- amorphous In-Ga-Zn oxide (In:Ga:Zn = 5:1:6), O atom (bonded to 2 In and 1 Zn at 1.92 to 2.14 Å), defect-free, quenched sample 4: r2SCAN with semicore states (remark: such values missed their lab check; a learned potential made the glass) ¹⁷O quadrupolar coupling constant C_Q 4.62 MHz
- Hf-substituted wurtzite GaN (cation-site fraction 12.5%) with compensating cation vacancies (cation-site fraction 4.17%), stress-free, one quasi-random Ga40Hf6N48 cell, single domain: r2SCAN (remark: the same calculation in r2SCAN+rVV10 missed its lab check) d33 piezoelectric coefficient 6.2 pm/V, d31 piezoelectric coefficient -2.2 pm/V, d15 piezoelectric coefficient -2.8 pm/V, d33,f with in-plane substrate clamping, along c 4.69 pm/V
- orthorhombic Y2Ni2In (Cmmm, #65), r2SCAN structure, axes c < a < b: LAK average Fermi velocity 5.61 ×10⁵ m/s
- gas-phase reaction SiMe3(O2CH) → SiHMe3 + CO2: CCSD(T)//PBE0-D3(BJ) (remark: not checked against measurements) reaction enthalpy at 298 K 83.6 kJ mol⁻¹
- wurtzite Al0.75Sc0.25N:Zn (18.8% of cation sites) with compensating N vacancies (6.25% of N sites), stress-free, one quasi-random Al27Sc12Zn9N45 cell, single domain: LDA (remark: the same calculation in r2SCAN+rVV10 missed its lab check) d33 piezoelectric coefficient 26.3 pm/V, d31 piezoelectric coefficient -9.1 pm/V, d15 piezoelectric coefficient -2.9 pm/V, d33,f with in-plane substrate clamping, along c 14.14 pm/V
- a-SiO2 with a surface OH coverage of 4.1 per nm², tetrakis(ethylmethylamido)hafnium adsorbed on a full inhibitor layer of bis(dimethylamino)dimethylsilane (bound by SiMe2(NMe2)2 + H* → SiC4H12N* + C2H7N; 2.1 per nm²), less one molecule per cell,, 1.45 nm² cell: transition-state theory on optB88-vdW//r2SCAN+rVV10 (remark: not checked against measurements; one patch of a glass that a learned potential made; the reference layer relaxed to a lower form; the slab has a lower form; with estimated vibrations) activation energy of non-dissociative desorption at 250 °C (Arrhenius) 1.18 eV, log10 of the molecular desorption rate constant in s⁻¹ at 150 °C 6.4, log10 of the molecular desorption rate constant in s⁻¹ at 250 °C 9.1, log10 of the molecular desorption rate constant in s⁻¹ at 350 °C 10.9
- gas-phase reaction CH3CH2SH + cyclo[OSiH2OSiH2] → CH3CH2SSiH2OSiH2OH, second reactant: a molecular model of a siloxane ring of two Si; surface modeled: silica: transition-state theory with Eckart tunneling on r2SCAN-D4//ωB97X-D3(BJ) (remark: not checked against measurements) log₁₀ of the rate coefficient in cm³ molecule⁻¹ s⁻¹ at 100 °C in the high-pressure limit -23.8, log₁₀ of the rate coefficient in cm³ molecule⁻¹ s⁻¹ at 200 °C in the high-pressure limit -21.9, log₁₀ of the rate coefficient in cm³ molecule⁻¹ s⁻¹ at 300 °C in the high-pressure limit -20.6, log₁₀ of the rate coefficient in cm³ molecule⁻¹ s⁻¹ at 400 °C in the high-pressure limit -19.6
- hexagonal MoP (P-6m2, #187), suspended 1.21 nm diameter [2-1-10]-oriented nanowire, 26 atoms per repeat, as Mo13P13, 300 K, current along the wire: r2SCAN (remark: not checked against measurements; magnetic here, unlike the bulk, perhaps spuriously; functionals differ widely on its moments; the k-mesh may miscount a channel) ballistic conductance at E − EF = -0.2 eV 6.05 G₀, ballistic conductance at E − EF = -0.1 eV 5.63 G₀, ballistic conductance at E − EF = +0.1 eV 6.60 G₀, ballistic conductance at E − EF = +0.2 eV 6.96 G₀
- amorphous In-Ga-Zn oxide (In:Ga:Zn = 1:4:1), O atom (bonded to 2 Ga and 1 Zn; 1.58 Å from the defect) at an O vacancy holding two H (charge +2; as one H on metal and a hydroxyl; the missing O was bonded to 1 In and 2 Ga; nearest metals Ga at 1.6 Å, Ga at 2.0 Å, In at 2.6 Å, Ga at 3.2 Å and Ga at 3.3 Å): r2SCAN (remark: not checked against measurements; a learned potential made the glass; without the cell's charged background, about 0.2 eV higher per unit of positive charge; with the core hole its sign may differ) initial-state O 1s core-level binding energy shift relative to the O average in the defect-free film 0.38 eV, O 1s BE shift (initial state only, same atom, defective minus pristine) 0.36 eV
- cubic C (Fd-3m, #227), under a constant hydrostatic tension of 2 GPa, in tension along [111], other stresses relaxed, stress and strain counted from the hydrostatic state: RPBE true stress at 13.8% tensile strain 76.2 GPa, true stress at 15% tensile strain -69.8 GPa
- Ru(0001) (clean surface), ordered monolayer of the phosphonic acid C4H11O3P (R-PO(OH)2 → RPO3H* + ½ H2, R = butyl), 4.54 molecules per nm², 2 per cell: optB88-vdW on rev-vdW-DF2 geometries (remark: not checked against measurements; noisy by about 0.05 eV) work function of the unfunctionalized surface 5.32 eV
- wurtzite GaN (P6_3mc, #186), (B_Ga + V_Ga) complex, charge -3, C1 symmetry, local vibrational mode: the 4th highest of 6 found about its light atoms, mostly of atoms other than the defect's B, in a phonon gap: r2SCAN (remark: the defect has a further local mode, which wasn't calculated; further local modes may be missing) fraction of the mode's kinetic energy on an N atom 1.70 Å from the defect's B (larger fraction of 2 such atoms) 0.34, mode kinetic energy fraction on N at 1.70 Å from the defect B atom (lower value of 2 such neighbors) 0.27, fractional contribution to the kinetic energy of the mode from one nitrogen atom located 1.73 Å from the defect boron 0.11, fraction of the mode's kinetic energy localized on the defect's B atom 0.06, fractional contribution to the kinetic energy of the mode from one nitrogen atom located 1.51 Å from the defect boron 0.04
- a free-standing (-101) film of 8 cation layers cut from monoclinic (P21/c) Hf0.5Zr0.5O2, Hf and Zr in alternate planes, with 1 NH3 taken up on each face per 35 Å² cell: one-shot HSE06 on r2SCAN+rVV10 orbitals and geometries (remark: not checked against measurements) γ_surf (mean of both faces, relative to the crystal and free NH3 at 0 K) 0.9 J m-2, formation energy relative to monoclinic P21/c bulk and gas-phase NH3 at 0 K 251.3 meV per cation, E_ads per NH3 on the clean slab (negative if exothermic) -1.082 eV
- gaseous PbBr3, name: lead tribromide: binary-encounter-Bethe (BEB) theory on Hartree-Fock orbitals with an ωB97M-V threshold (remark: not checked against measurements; too low, as an outer core shell is left out) σ_max (total electron-impact ionization) 15.4 Å², electron energy E_max at peak ionization cross section 60 eV
- loss of one F atom from adsorbed MoF3 to the Mo(321) surface, leaving MoF2* and F*: rev-vdW-DF2 TS Mo···F distance (bond cleavage) 2.86 angstrom, rigid-slab imaginary frequency at the first-order saddle point, given as a positive number 86 cm⁻¹, Bader charge on the adsorbate in the transition state (net) -1.35 e, ΔZPE‡ (forward) -0.02 eV
- L12 Al3Sc (Pm-3m), Sb on Sc's site: r2SCAN (remark: not checked against measurements) isotropic elastic dipole (positive for lattice expansion) 6.0 eV
- gas-phase dissociative ionization e⁻ + AlCl(OMe) → Al(OMe) + Cl⁺ + 2 e⁻: ωB97M-V//ωB97X-D3(BJ) (remark: not checked against measurements) 0 K thermochemical limit for the reaction 15.79 eV
- an isolated pair of neutral Ca and In atoms, lowest electronic state found, relative to the separate atoms: scalar-relativistic Hartree-Fock (remark: not checked against measurements) E_int at R = 0.6 Å 1007.1 eV, E_int at R = 0.7 Å 586.2 eV, E_int at R = 0.8 Å 357.7 eV, E_int at R = 0.9 Å 230.5 eV, E_int at R = 1 Å 154.9 eV, E_int at R = 1.1 Å 106.9 eV
- melt-quenched amorphous InGaZnO4 (quench rate 3 K/ps), O atom (bonded to 1 In, 1 Ga and 1 Zn at 1.83 to 2.14 Å), defect-free, quenched sample 1: HSE06 on r2SCAN geometries (remark: such values missed their lab check; a learned potential made the glass) ¹⁷O quadrupolar coupling constant C_Q 5.71 MHz
- amorphous In-Ga-Zn-O (In:Ga:Zn = 3:1:2), In atom (bonded to 5 O; to 6 O without the defect; 2.51 Å from the defect) at an O vacancy holding one H (charge +1; as H on metal; the missing O was bonded to 1 In, 1 Ga and 2 Zn; nearest metals Zn at 2.0 Å, Zn at 2.0 Å, In at 2.5 Å, Ga at 2.9 Å and Ga at 3.2 Å): r2SCAN (remark: not checked against measurements; a learned potential made the glass; without the cell's charged background, about 0.2 eV higher per unit of positive charge; with the core hole its sign may differ) initial-state In 1s core-level binding energy shift relative to the In average in the defect-free film 0.39 eV, In 1s BE shift (initial state only, same atom, defective minus pristine) 0.18 eV
- amorphous ternary oxide containing indium and gallium in a mole ratio of 1 to 1, H on metal at an O vacancy holding one H (charge +1): LAK on r2SCAN geometries (remark: such values missed their lab check, which had only other elements; a learned potential made the glass; some sites include a lasting rearrangement of the glass) arithmetic mean of the ²H C_Q magnitudes at 12 sites 0.069 MHz, unsigned quadrupolar coupling C_Q of the ²H nucleus, lowest value among 12 sites 0.040 MHz, magnitude of the ²H NQCC C_Q, highest of 12 sites 0.086 MHz, standard deviation (1σ) of the magnitude of the ²H quadrupolar coupling constant C_Q over 12 sites 0.016 MHz, size of the quadrupole coupling C_Q of ²H (mean over the 3 sites where it's bonded to 2 In) 0.056 MHz, size of the quadrupole coupling C_Q of ²H (mean over the 7 sites where it's bonded to 1 In and 1 Ga) 0.076 MHz
- rutile-phase TiO2 containing 2 Sr in place of Ti and 2 vacant O sites per 8 formula units, lowest arrangement found, stress-free, space group P1, the ideal rutile cell's axes a ≤ b, single domain at 0 K and fixed strain: PBEsol (remark: the same calculation in r2SCAN+rVV10 missed its lab check; the rutile cell is probably only metastable; the rutile cell is partly reconstructed; functionals give different forms of the rutile cell; undoped rutile TiO2 comes out much too soft) orientationally averaged static dielectric constant 20.3, static k-value in the a direction 18.4, static κ along the b axis 18.7, static permittivity εc 23.7
- gaseous Ni(OH)2, name: dihydroxonickel: ωB97M-V//ωB97X-D3(BJ) Ni 3d character of the orbital vacated on vertical ionization 83 %, Ni 4s character of the orbital vacated on vertical ionization 12 %, √⟨r²⟩ of the orbital emptied upon vertical ionization 0.9 angstrom
- wurtzite-structure AlN containing 4.17 at.% beryllium and 4.17 at.% hafnium relative to total cations, stress-free, one quasi-random Al44Be2Hf2N48 cell, uniform polarization reversal through the layered hexagonal structure: r2SCAN+rVV10 average relative displacement of anions and cations on polarization reversal 1.164 angstrom, effective charge of an anion over its travel -2.97 e